First-principles data

| Compound | Symmetry | Case | Method | Remark | Result |
|---|---|---|---|---|---|
| gaseous Nb(NEt2)3 | - | name: tris(diethylamido)niobium | ωB97X-D3(BJ) | - | smallest niobium–nitrogen internuclear separation (central atom to ligand) 1.987 Å; longest centre–ligand distance r_max(Nb–N) 2.022 Å; narrowest N–Nb–N angle 112 degrees; widest N–Nb–N angle 129 degrees |
| 4H-silicon carbide | - | oxygen-nitrogen pair (O_i–N_i), 4H polytype, charge 0, spin 1/2, about Cs symmetry, nucleus: Si with 1 N at 1.72 Å and 3 C at 1.84 to 1.88 Å, 1.72 Å from the atom with the most spin | r2SCAN on HSE06 geometries | this charge is never the stable one | site spin magnetisation (Voronoi-cell integration) -0.001 electrons |
| gas-phase ion-pair formation e⁻ + Ir(dmae) → Ir⁻ + dmae⁺ (rearranged) + e⁻ | - | dmae: 2-dimethylaminoethoxo | B2GP-PLYP-D3(BJ)//ωB97X-D3(BJ) | not checked against measurements | thermochemical reaction threshold ΔE(0 K) 6.87 eV |
| amorphous phase of Y2O3 | - | reaction Y-O + H2O → Y-OH + H-O of one molecule with one Y-O bond, at one 2.27 Å bond picked for a low product and as typical, with the attacked Y bonded to 7 O, and the leaving O to 4 Y at angles of 93°, 123° and 133° to the bond | rev-vdW-DF2 on r2SCAN+rVV10 geometries | the same calculation in r2SCAN+rVV10 missed its lab check on reaction energies; a learned potential made the glass; other bonds change too; the search is unsure in glasses with a metal; the attacked bond doesn't fully break | net reaction energy E_rxn (reference: molecule in vacuum and empty glass matrix, negative values favorable) -1.32 eV |
| (111) face of bare iridium | - | ordered monolayer of the thiol C12H26S (R-SH → RS* + ½ H2, R = dodecyl) | optB88-vdW on rev-vdW-DF2 geometries | not checked against measurements; a thicker slab probably binds a little more strongly; a small difference, which magnifies errors | grafting energy per additional molecule between grafting densities of 3.93 and 4.49 nm⁻² (negative = favourable) -3.0 eV; grafting energy per additional molecule between grafting densities of 4.49 and 5.24 nm⁻² (negative = favourable) -1.6 eV |
| amorphous SiO2 with 4.1×10¹⁴ OH/cm² | - | reaction O-[C4H12NSi]* + Mo(NtBu)2(NMe2)2 → O-Mo(NtBu)2(NMe2)* + [C4H12NSi]NMe2 (Mo(NtBu)2(NMe2)2 = bis(tert-butylimido)bis(dimethylamido)molybdenum) at a full inhibitor layer of bis(dimethylamino)dimethylsilane (bound by SiMe2(NMe2)2 + H* → SiC4H12N* + C2H7N; 2.1 per nm²), 1.45 nm² cell | optB88-vdW//r2SCAN+rVV10 | not checked against measurements; from a constrained structure, not a true saddle; one patch of a glass that a learned potential made; the slab has a lower form | ETS relative to the separated reactants 0.97 eV; activation energy Ea referenced to the adsorbed state 2.11 eV |
| Ge4Se3S | P-1 | arsenic at an interstitial site (As_i), an ordered alloy | HSE06 | a lower state may be missing; a further charge may be stable; this method missed its lab check | lowest value of q among the stable charge states -1 e |
| Mg5In2 | Ibam | r2SCAN structure, axes c < a < b | r²SCAN | - | Sharvin conductance per unit area through the (111) plane 0.470 ×10¹⁵ S/m² |